DFT results

- TaRhCuGa (F-43m): rMS-RPBEl (remark: doubtful: it includes the strain energy of another functional's geometry) enthalpy of formation -0.4 eV/atom
- germanium(IV) sulfide (P42/nmc), vanadium-on-Ge substitution, site fraction 1/8: mTASK total magnetization of the cell 1 μ_B, maximum site-projected spin moment 1.403 μ_B
- Ru3Ir (P63/mmc), Cu-on-Ru substitution, site fraction 1/18: PET-OMat-S (machine-learned potential) ΔE_sub 0.9 eV
- PtCdAg3 (Cm): r²SCAN calculated band-gap energy 0.0 eV
- LaZnIn (P63mc), Sn-on-In substitution, site fraction 1/8: HSE06 ΔE_sub -0.3 eV
- gallium niobate (110) (I41md), film thickness 4.6 Å: r²SCAN calculated band-gap energy 4.0 eV
- Hg2Mg3STe3Se (Pm): MACE-MPA-0 (machine-learned potential) polycrystalline shear wave velocity 1.686 km s⁻¹, Debye temperature (elastic) 176.9 K
- PtPd3Se8 (C2/m), neutral Pd vacancy (site 1 of 2), 36-atom supercell, referenced to the pure elements: r2SCAN+rVV10 defect formation enthalpy ΔH_f 2.2 eV
- AcOH (R-3m): GGA-PBEsol cell length a 4.163 Å, length of lattice vector c 20.62 Å
- CsLiHgF6 (11-20) (P312), film thickness 5.5 Å: r²SCAN (remark: doubtful: the cells may differ in a second way, such as a distortion that only some of them made, so their differences needn't come from the stated change) E_vac − E_VBM 7.9 eV
- NiTeO2 (R-3m), N-on-O substitution, site fraction 1/16: HSE06 (remark: doubtful) total magnetization of the cell 2.664 μ_B
- Y2RhNiAl (Imm2), (100) surface, 8.2 Å film: r²SCAN electronic density of states near the Fermi level (within about 0.2 eV) 0.820 states/eV per atom
- lithium aluminum selenide (I-42d): GGA-PBEsol enthalpy of formation -1.1 eV/atom
- SrMgAgAl2 (Imm2), neutral Mg-on-Sr antisite defect, cell size N_atoms = 25: r²SCAN average nearest-neighbor outward relaxation at the defect site -0.027 Å, maximum host-atom displacement 0.118 Å
- aluminum, (0001) film, ~14 Å thick, outermost Al replaced by Ti: r²SCAN net magnetization 0.5 μ_B/atom
- TaCoCuAl (P4mm), (110) surface, 8.0 Å film: r²SCAN electron work function 4.5 eV
- vanadium disilicide (P3212), Bi-on-vanadium substitution, site fraction 1/9: AM05 (remark: doubtful: it includes the strain energy of another functional's geometry) ΔE_sub 7.2 eV
- Tl5F3Br2 (010) (C2/m), film thickness 8.6 Å: LDA E_vac − E_VBM 5.7 eV
- Ba2CPNBr2 (Cm): r²SCAN K_0 29 GPa
- GeSe (R-3m), sheet, 2 layers: rVV10 direction-averaged hole mass m_h (harmonic mean) 0.311 m0
- Y2CoIn8 (Cmmm), Hf-on-Y substitution, site fraction 1/6: mTASK electronic density of states near the Fermi level (within about 0.4 eV) 0.356 states/eV per atom
- KNaRu2O6 (C2/c): r²SCAN (remark: not the ground state; doubtful) direction-averaged hole mass m_h (harmonic mean) 4.018 m0
- Mg3Y2Au4, (10-10) film, ca. 8 Å thick, in the ordered crystal's own setting, outermost Au sites occupied by Pd: HSE12 calculated band-gap energy 0.0 eV
- Sn5Ge7 (P3), As substituting for Ge (next to 1 Ge and 3 Sn), 1 in 21: r²SCAN (remark: doubtful) ΔE_sub 0.1 eV
- Cu2InAlTe4 (I-42m), (100) surface, 9.1 Å film: HISS E_vac − E_VBM 5.2 eV
- YPt2Si (Pnma): LDA (remark: doubtful: it includes the strain energy of another functional's geometry) enthalpy of formation -1.2 eV/atom
- Mg3PdAl3Ge2 (10-10) (P-62m), film thickness 11.7 Å: r²SCAN electron work function 3.9 eV
- neptunium monotelluride (Fm-3m): HSE06 calculated band-gap energy 0.0 eV
- Li2TaVS4 (Amm2): r²SCAN V/N 15 Å³ per atom
- PdCuSn4 (Fmmm), neutral Sn-on-Pd antisite defect, cell size N_atoms = 24: r²SCAN average nearest-neighbor outward relaxation at the defect site 0.152 Å, maximum host-atom displacement 0.222 Å
- Cu2ZnO3 (Pmmn), (100) surface, 5.9 Å film: r2SCAN+rVV10 surface energy per unit area 1.3 J/m²
- RuPS (100) (P21/c), film thickness 16.0 Å: r²SCAN electron affinity 4.8 eV